MgO in Fm-3m, No. 225, Sn replacing Mg, charge +2, atom: O with 1 Sn at 2.07 Å and 5 Mg at 2.16 to 2.19 Å, 2.1 Å from the defect
functional: r2SCAN ΔSCF
remark: such values missed their lab check
O 1s core-level shift relative to the perfect crystal: 1.64 eV
O 1s BE shift due to initial-state effects, relative to the perfect lattice: 1.96 eV
final-state contribution to the O 1s core-level shift relative to the perfect crystal: -0.32 eV

a-SiC:H with 42 at.% H (modeled as Si40C44H60), reaction Si-H + H2 → Si-H + H2 of one molecule with one Si-H bond, one 1.5 Å bond chosen for a low-energy final state, first coordination shell 1 H + 3 C around the attacked Si and 1 Si around the leaving H
functional: transition-state theory on r2SCAN+rVV10
remark: not checked against measurements; the glass is a bond-switching model; other bonds change too; no tunnelling or back reaction
log10 of the attempt frequency in s⁻¹ at 900 °C, including the zero-point energy factor: 10.6

Al(CH3)F(ads) → Al(CH3)(ads) + F(ads) on Al-terminated γ-TiAl(110)
functional: harmonic transition-state theory on rev-vdW-DF2
remark: this method missed its lab check on barriers
log10 of the forward rate constant in s⁻¹ at 200 °C: 8.5
log10 of the forward rate constant in s⁻¹ at 300 °C: 9.3
log10 of the forward rate constant in s⁻¹ at 400 °C: 9.9
log10 of the reverse rate coefficient in s⁻¹ per surface site at 300 °C, for unit coverages of the reacting species: 11.5

amorphous Al2O3 with 7.2 OH/nm², reaction CF3COOH → O2CCF3* + H*, A = 1.11 nm², P = 10 Pa
functional: transition-state theory on rev-vdW-DF2//r2SCAN+rVV10
remark: this method missed its lab check on sticking probabilities; one patch of a glass that a learned potential made; other bonds change too; the slab has a lower form; with estimated vibrations
decadic logarithm of the rate coefficient in s⁻¹ for reaction out of the adsorbed state at 250 °C: 11.6

baddeleyite-type HfO2, complex of Sr replacing Hf and a H interstitial, N↑ − N↓ equivalent to 1 μB at q = +2 and 0 μB at q = +1, higher-lying local minimum at q = +1
functional: HISS
remark: the host also self-traps holes; such values missed their lab check
E_abs for hole photoemission to the valence band from q = +2 (vertical): 2.38 eV

N at the asymmetric 52.2° grain boundary (3 -4 0)/(2 -11 10) (Σ75) in fcc Cu, lowest arrangement found, 4.17 solute atoms per nm²
functional: r2SCAN meta-GGA
remark: the solute changed the boundary's structure
minimum N-Cu distance: 1.89 Å
average Bader charge of the nitrogen solutes: -1.24 e
average Voronoi volume of the N solute atoms: 8.2 Å^3

gaseous Nb(SH)4, name: tetrakis(sulfanyl)niobium
functional: CCSD(T)//ωB97X-D3(BJ)
remark: not checked against measurements; a ground state's spin is unsure
adiabatic electron affinity: 1.84 eV
vertical detachment energy (VDE) of the anion: 2.29 eV

the gas-phase reaction CoCp2 + HF → CoCpF + CpH
functional: ωB97M(2)//PBE0-D3(BJ)
remark: not checked against measurements; the saddle lies below the separated products; far from the other functionals; a ground state's spin is unsure; the products need a change of spin; the barrier from the reactants' complex may be much higher
HTS − ΣH(separated reactants) at 298 K, one step: 144.7 kJ mol⁻¹

5-atom Mo nanocluster on β-Si3N4(10-10) whose surface holds 4.5 NH2 and 4.5 NH per nm², unreacted on the surface
functional: r2SCAN+rVV10
remark: this method missed its lab check; the flat form isn't level
energy of the heaped or upright form less the flat-lying form: -2.19 eV

aqueous conversion of [Cu(C3H6NO2)(H2O)] (T-shaped, singlet, ligand bound by 1 amine N and 1 carboxyl O) to [Cu(C3H6NO2)(H2O)2] (T-shaped, singlet, ligand bound by 1 amine N), balanced by liquid water; ligand, in any protonation state: β-alaninate
functional: PBE0-D3(BJ)/SMD//B3LYP-D4 with no outer waters
remark: not checked against measurements
change in standard Gibbs free energy at 25 °C: 11.7 kJ mol⁻¹

the reaction CH3C* → CH3* + C* on Mo(111)
functional: rev-vdW-DF2
breaking C–C bond length in the transition state: 2.13 Å
magnitude of the TS imaginary frequency with the slab atoms held fixed: 327 cm^-1
net charge on the adsorbate at the saddle point (Bader partitioning): -1.23 e
zero-point vibrational energy correction to the forward reaction barrier: -0.08 eV

bare Ru(0001), S atom (in C6H5S; bonded to C, and to 2 Ru of the surface) of reacted PhSH (split into C6H5S (on Ru) and H (on Ru)), coverage 0.99 per nm²
functional: r2SCAN ΔSCF on r2SCAN+rVV10 geometries
remark: its lab check passed, but had no case like this; other products may be lower
S 2p3/2 core-level binding energy (CLBE, Fermi-level reference, aligned to one measured peak): 162.40 eV